Simulation summary

CrRu2Sn (R-3m) by HSE06 hybrid DFT => total magnetic moment per atom 0.00 Bohr magnetons per atom
Ti3N4 (C2/m) by DFT (PBEsol) => Debye temperature from elastic wave velocities 842.6 K
NaFePb2O6 (R3) by DFT (PBEsol) (remark: doubtful) => mean atomic volume 12.5 Å^3/atom
Mg7S3Te4 (Imm2) by r2SCAN meta-GGA (remark: without LO-TO splitting) => ω_max(Γ) 361 cm^-1
Mg2Ti (P6/mmm) by BEEF-vdW => bulk elastic modulus 57 GPa
Rh2Sr2GeSi (P4mm) by DFT (PBEsol) => bulk elastic modulus 37 GPa
Nb3W4 (R-3m), at the lattice parameters of Ta4Nb3 by DFT (PBEsol) => phonon resistivity ρph perpendicular to c at T = 300 K 6.057 μΩ·cm, phonon-induced electrical resistivity in the c direction at 300 K 6.468 μΩ·cm, electron-phonon coupling strength λ 0.230, mean free path of electrons at 300 K 16.60 nm
Pb5STe4 (C2/m) by r2SCAN meta-GGA => mean atomic volume 33.1 Å^3/atom
SiGe4C (P3m1) by r2SCAN meta-GGA => lowest Γ-point phonon frequency excluding acoustic modes (imaginary reported as negative) 69.89 cm^-1
CoLaP (I41md), at the lattice parameters of LaRhP by HSE06 hybrid DFT => lowest Γ-point phonon frequency excluding acoustic modes (imaginary reported as negative) 96.32 cm^-1
Se (C2/c) by rev-vdW-DF2 => computed electronic band gap 0.00 eV [observed: Se (hexagonal, P3121): band gap 1.79 eV (polycrystal, 298 K, indirect, from fit to absorption edge, photovoltaic absorption edge)]
Al3ZnHf2 (R-3m) by r2SCAN meta-GGA => lowest Γ-point phonon frequency excluding acoustic modes (imaginary reported as negative) 122.5 cm^-1